When a (10-10)-oriented surface of Sr2MgNiIn6 in P-3m1, #164 (12.0 Å thick film) is calculated with GGA-PBEsol (remark: doubtful: the cells may differ in a second way, such as a distortion that only some of them made, so their differences needn't come from the stated change), the surface energy is 0.6 J/m2. When a (100)-oriented surface of Sc5Al3 in I4/mmm, #139 (10.9 Å thick film) is calculated with HSE (remark: doubtful: it includes the strain energy of another functional's geometry), the surface energy is 1.3 J/m2. We ran HSE on a (10-10)-oriented surface of Cd2ZnS3 in P63mc, #186 (10.4 Å thick film) and found that its surface energy is 0.3 J/m2. When the (101) surface of TaSn2 in I4/mcm (6.5 Å film) is calculated with MS-PBEl (remark: doubtful: it includes the strain energy of another functional's geometry), the surface energy is 1.2 J/m2.